First-principles data

When the aqueous equilibrium [In(H2O)6]³⁺ + Br⁻ ⇌ [InBr(H2O)5]²⁺ + H2O is calculated with PBE0-D3(BJ)/SMD//B3LYP-D4 with 12 explicit outer waters (remark: the same calculation in ωB97M-V/SMD missed its lab check; the method's mean absolute error on like measurements is 2.2 log units), the binding constant expressed as log10 K at 25 °C is 2.5.

When the aqueous equilibrium [Al(H2O)6]³⁺ + Br⁻ ⇌ [AlBr(H2O)5]²⁺ + H2O is calculated with LC-ωPBE-D3(BJ)/SMD//B3LYP-D4 with no outer waters (remark: the same calculation in ωB97M-V/SMD missed its lab check; the method's mean absolute error on like measurements is 8.8 log units), the binding constant expressed as log10 K at 25 °C is 3.4.

We ran r2SCAN-D4/SMD//B3LYP-D4 with 12 explicit outer waters on the aqueous-phase ligand substitution [Zn(H2O)6]²⁺ + C3H6NO2⁻ → [Zn(C3H6NO2)(H2O)4]⁺ + 2 H2O (ligand, in any protonation state: β-alaninate) (remark: the same calculation in ωB97M-V/SMD missed its lab check; the method's mean absolute error on like measurements is 1.9 log units) and found that its binding constant expressed as log10 K at 25 °C is 5.4.

When the conversion of aqueous [Zn(H2O)6]²⁺ to [Zn(NCS)(H2O)5]⁺ by uptake of NCS⁻ and loss of H2O (ligand, in any protonation state: thiocyanate) is calculated with ωB97M-V/SMD//B3LYP-D4 with no outer waters (remark: this method missed its lab check; the method's mean absolute error on like measurements is 8.1 log units), the binding constant expressed as log10 K at 25 °C is 5.1 and the Δ_rG° at 25 °C is -29.3 kJ mol⁻¹.

When the reaction of [Fe(H2O)6]³⁺ with H3SiO4⁻ in water to give [Fe(H3SiO4)(H2O)5]²⁺ and H2O (ligand, in any protonation state: silicate) is calculated with ωB97M-V/SMD//B3LYP-D4 with no outer waters (remark: this method missed its lab check; the method's mean absolute error on like measurements is 8.1 log units), the binding constant expressed as log10 K at 25 °C is 23.1 and the Δ_rG° at 25 °C is -131.9 kJ mol⁻¹.

We ran r2SCAN-D4/SMD//B3LYP-D4 with 12 explicit outer waters on the reaction of [Mo(H2O)6]³⁺ with H2PO4⁻ in water to give [Mo(H2PO4)(H2O)5]²⁺ and H2O (ligand, in any protonation state: phosphate) (remark: the same calculation in ωB97M-V/SMD missed its lab check; the method's mean absolute error on like measurements is 1.9 log units) and found that its binding constant expressed as log10 K at 25 °C is 2.8.

We ran PBE0-D3(BJ)/SMD//B3LYP-D4 with no outer waters on the conversion of aqueous [Co(H2O)6]²⁺ to [Co(C3H5O3)(H2O)5]⁺ by uptake of C3H5O3⁻ and loss of H2O (ligand, in any protonation state: L-lactate) (remark: the same calculation in ωB97M-V/SMD missed its lab check; the method's mean absolute error on like measurements is 8.8 log units) and found that its binding constant expressed as log10 K at 25 °C is 5.8.

We ran r2SCAN-D4/SMD//B3LYP-D4 with 12 explicit outer waters on the reaction of [Co(H2O)6]³⁺ with CH2N5⁻ in water to give [Co(CH2N5)(H2O)5]²⁺ and H2O (ligand, in any protonation state: 5-aminotetrazolate) (remark: the same calculation in ωB97M-V/SMD missed its lab check; the method's mean absolute error on like measurements is 1.9 log units; a ligand is largely a radical, so the oxidation state is only formal) and found that its binding constant expressed as log10 K at 25 °C is 1.3.

We ran ωB97M-V/SMD//B3LYP-D4 with 12 explicit outer waters plus a DLPNO-CCSD(T) correction found without them on the aqueous ligand exchange [Bi(H2O)8]³⁺ + HPO4²⁻ → [Bi(H2PO4)(OH)(H2O)4]⁺ + 3 H2O (ligand, in any protonation state: phosphate) (remark: the same calculation in ωB97M-V/SMD missed its lab check; the method's mean absolute error on like measurements is 2.3 log units) and found that its binding constant expressed as log10 K at 25 °C is 9.1.

When the aqueous equilibrium [Cu(H2O)6]²⁺ + C10H12N2O8⁴⁻ ⇌ [Cu(C10H12N2O8)]²⁻ + 6 H2O (ligand, in any protonation state: ethylenediaminetetraacetate) is calculated with ωB97M-V/C-PCM//B3LYP-D4 with no outer waters (remark: the same calculation in ωB97M-V/SMD missed its lab check), the binding constant expressed as log10 K at 25 °C is 61.5.

We ran ωB97M-V/C-PCM//B3LYP-D4 with no outer waters on [Cu(H2O)4]⁺(aq) + C2H3N3(aq) ⇌ [Cu(C2H3N3)(H2O)2]⁺(aq) + 2 H2O (ligand, in any protonation state: 1,2,4-triazole) (remark: the same calculation in ωB97M-V/SMD missed its lab check) and found that its binding constant expressed as log10 K at 25 °C is 4.9.

We ran ωB97M-V/C-PCM//B3LYP-D4 with no outer waters on the ligand-exchange equilibrium [Sn(H2O)5]²⁺ + C2H3N3 ⇌ [Sn(C2H3N3)(H2O)3]²⁺ + 2 H2O in water (ligand, in any protonation state: 1,2,4-triazole) (remark: the same calculation in ωB97M-V/SMD missed its lab check) and found that its binding constant expressed as log10 K at 25 °C is 1.2.

When Ag(NH3)(H2O)+ + NH3 = Ag(NH3)2+ + H2O (aqueous) is calculated with ωB97M-V/SMD//B3LYP-D4 with 12 explicit outer waters (remark: this method missed its lab check; the method's mean absolute error on like measurements is 1.8 log units), the binding constant expressed as log10 K at 25 °C is 3.5 and the Δ_rG° at 25 °C is -20.0 kJ mol⁻¹.

We ran DLPNO-CCSD(T)/CBS//B3LYP-D4 plus ωB97M-V/SMD solvation with no outer waters on the aqueous equilibrium [Cu(H2O)4]⁺ + C2H2O2S²⁻ ⇌ [Cu(C2H2O2S)(H2O)2]⁻ + 2 H2O (ligand, in any protonation state: thioglycolate) (remark: the same calculation in ωB97M-V/SMD missed its lab check; the method's mean absolute error on like measurements is 9.5 log units) and found that its binding constant expressed as log10 K at 25 °C is 24.3.

We ran PBE0-D3(BJ)/SMD//B3LYP-D4 with 12 explicit outer waters on the conversion of aqueous [Zn(H2O)6]²⁺ to [Zn(HO2)(H2O)5]⁺ by uptake of HO2⁻ and loss of H2O (ligand, in any protonation state: peroxide) (remark: the same calculation in ωB97M-V/SMD missed its lab check; the method's mean absolute error on like measurements is 2.2 log units) and found that its binding constant expressed as log10 K at 25 °C is 4.7.

When the aqueous ligand exchange [FeF(H2O)5]²⁺ + F⁻ → [FeF2(H2O)4]⁺ + H2O is calculated with LC-ωPBE-D3(BJ)/SMD//B3LYP-D4 with no outer waters (remark: the same calculation in ωB97M-V/SMD missed its lab check; the method's mean absolute error on like measurements is 8.8 log units), the binding constant expressed as log10 K at 25 °C is 22.0.

We ran r2SCAN-D4/SMD//B3LYP-D4 with 12 explicit outer waters on the conversion of aqueous [Mg(H2O)6]²⁺ to [Mg(H3SiO4)(H2O)5]⁺ by uptake of H3SiO4⁻ and loss of H2O (ligand, in any protonation state: silicate) (remark: the same calculation in ωB97M-V/SMD missed its lab check; the method's mean absolute error on like measurements is 1.9 log units) and found that its binding constant expressed as log10 K at 25 °C is 1.1.

When the ligand-exchange equilibrium [Pb(H2O)6]²⁺ + C3H4N2 ⇌ [Pb(C3H4N2)(H2O)3]²⁺ + 3 H2O in water (ligand, in any protonation state: imidazole) is calculated with r2SCAN-D4/SMD//B3LYP-D4 with 12 explicit outer waters (remark: the same calculation in ωB97M-V/SMD missed its lab check; the method's mean absolute error on like measurements is 1.9 log units), the binding constant expressed as log10 K at 25 °C is 2.7.

We ran ωB97M-V/SMD//B3LYP-D4 with 12 explicit outer waters plus a DLPNO-CCSD(T) correction found without them on the complex formation equilibrium [Ga(C2H8N2)(H2O)4]³⁺ + C2H8N2 ⇄ [Ga(C2H8N2)2(H2O)2]³⁺ + 2 H2O in aqueous medium (ligand, in any protonation state: ethylenediamine) (remark: the same calculation in ωB97M-V/SMD missed its lab check; the method's mean absolute error on like measurements is 2.3 log units; a structure keeps a stray imaginary mode) and found that its binding constant expressed as log10 K at 25 °C is 11.0.

We ran ωB97M-V/SMD//B3LYP-D4 with 12 explicit outer waters plus a DLPNO-CCSD(T) correction found without them on the ligand-exchange equilibrium [Pt(H2O)4]²⁺ + C2H7NO ⇌ [Pt(C2H7NO)(H2O)2]²⁺ + 2 H2O in water (ligand, in any protonation state: ethanolamine) (remark: the same calculation in ωB97M-V/SMD missed its lab check; the method's mean absolute error on like measurements is 2.3 log units) and found that its binding constant expressed as log10 K at 25 °C is 15.8.

We ran ωB97M-V/SMD//B3LYP-D4 with 12 explicit outer waters on the reaction [Cu(CN)(H2O)3] + CN⁻ ⇌ [Cu(CN)2(H2O)2]⁻ + H2O in aqueous solution (ligand, in any protonation state: cyanide) (remark: this method missed its lab check; the method's mean absolute error on like measurements is 1.8 log units) and found that its binding constant expressed as log10 K at 25 °C is 9.9 and its Δ_rG° at 25 °C is -56.3 kJ mol⁻¹.

When the addition of NH3 to [Zn(NH3)5]²⁺ to form [Zn(NH3)6]²⁺ in aqueous solution is calculated with ωB97M-V/SMD//B3LYP-D4 with 12 explicit outer waters plus a DLPNO-CCSD(T) correction found without them (remark: the same calculation in ωB97M-V/SMD missed its lab check; the method's mean absolute error on like measurements is 2.3 log units), the binding constant expressed as log10 K at 25 °C is -0.9.

When the aqueous equilibrium [In(NO3)(H2O)5]²⁺ + NO3⁻ ⇌ [In(NO3)2(H2O)4]⁺ + H2O (ligand, in any protonation state: nitrate) is calculated with PBE0-D3(BJ)/SMD//B3LYP-D4 with 12 explicit outer waters (remark: the same calculation in ωB97M-V/SMD missed its lab check; the method's mean absolute error on like measurements is 2.2 log units), the binding constant expressed as log10 K at 25 °C is 1.6.

We ran ωB97M-V/SMD//B3LYP-D4 with 12 explicit outer waters on the aqueous equilibrium [PbCl2(H2O)] + Cl⁻ ⇌ [PbCl3(H2O)]⁻ (remark: this method missed its lab check; the method's mean absolute error on like measurements is 1.8 log units) and found that its binding constant expressed as log10 K at 25 °C is -0.6 and its Δ_rG° at 25 °C is 3.2 kJ mol⁻¹.

When complex formation in water (C6H4NO2⁻ + [Fe(H2O)6]³⁺ ⇌ [Fe(C6H4NO2)(H2O)4]²⁺ + 2 H2O) (ligand, in any protonation state: picolinate) is calculated with PBE0-D3(BJ)/SMD//B3LYP-D4 with no outer waters (remark: the same calculation in ωB97M-V/SMD missed its lab check; the method's mean absolute error on like measurements is 8.8 log units), the binding constant expressed as log10 K at 25 °C is 21.2.

When the aqueous equilibrium [Ru(H2O)6]³⁺ + C3H4N2 ⇌ [Ru(C3H4N2)(H2O)5]³⁺ + H2O (ligand, in any protonation state: imidazole) is calculated with r2SCAN-D4/SMD//B3LYP-D4 with no outer waters (remark: the same calculation in ωB97M-V/SMD missed its lab check; the method's mean absolute error on like measurements is 8.8 log units), the binding constant expressed as log10 K at 25 °C is 12.7.

We ran ωB97M-V/SMD//B3LYP-D4 with 12 explicit outer waters plus a DLPNO-CCSD(T) correction found without them on the aqueous equilibrium [Al(C2H5NO2)(OH)(H2O)4]²⁺ + C2H4NO2⁻ ⇌ [Al(C2H4NO2)2(H2O)2]⁺ + 3 H2O (ligand, in any protonation state: glycinate) (remark: the same calculation in ωB97M-V/SMD missed its lab check; the method's mean absolute error on like measurements is 2.3 log units) and found that its binding constant expressed as log10 K at 25 °C is 10.8.

When the aqueous equilibrium [Ga(H2O)6]³⁺ + C2H3N ⇌ [Ga(C2H3N)(H2O)5]³⁺ + H2O (ligand, in any protonation state: acetonitrile) is calculated with ωB97M-V/SMD//B3LYP-D4 with 12 explicit outer waters (remark: this method missed its lab check; the method's mean absolute error on like measurements is 1.8 log units; a structure keeps a stray imaginary mode), the binding constant expressed as log10 K at 25 °C is -2.4 and the Δ_rG° at 25 °C is 13.7 kJ mol⁻¹.

When the aqueous equilibrium [Ga(H2O)6]³⁺ + CHN4⁻ ⇌ [Ga(CHN4)(H2O)5]²⁺ + H2O (ligand, in any protonation state: tetrazolate) is calculated with ωB97M-V/SMD//B3LYP-D4 with 12 explicit outer waters (remark: this method missed its lab check; the method's mean absolute error on like measurements is 1.8 log units), the binding constant expressed as log10 K at 25 °C is 3.9 and the Δ_rG° at 25 °C is -22.3 kJ mol⁻¹.

When the formation of dissolved [Co(SO4)(H2O)5] from [Co(H2O)6]²⁺ and SO4²⁻ in water with release of H2O (ligand, in any protonation state: sulfate) is calculated with PBE0-D3(BJ)/SMD//B3LYP-D4 with 12 explicit outer waters (remark: the same calculation in ωB97M-V/SMD missed its lab check; the method's mean absolute error on like measurements is 2.2 log units), the binding constant expressed as log10 K at 25 °C is 6.3.

We ran r2SCAN-D4/SMD//B3LYP-D4 with 12 explicit outer waters on the displacement of H2O from [PtCl3(H2O)]⁻ by Cl⁻ to form [PtCl4]²⁻ in water (remark: the same calculation in ωB97M-V/SMD missed its lab check; the method's mean absolute error on like measurements is 1.9 log units) and found that its binding constant expressed as log10 K at 25 °C is -1.5.

When the aqueous equilibrium [In(H2O)6]³⁺ + C2H4NO2⁻ ⇌ [In(C2H4NO2)(H2O)4]²⁺ + 2 H2O (ligand, in any protonation state: glycinate) is calculated with DLPNO-CCSD(T)/CBS//B3LYP-D4 plus ωB97M-V/SMD solvation with no outer waters (remark: the same calculation in ωB97M-V/SMD missed its lab check; the method's mean absolute error on like measurements is 9.5 log units), the binding constant expressed as log10 K at 25 °C is 21.5.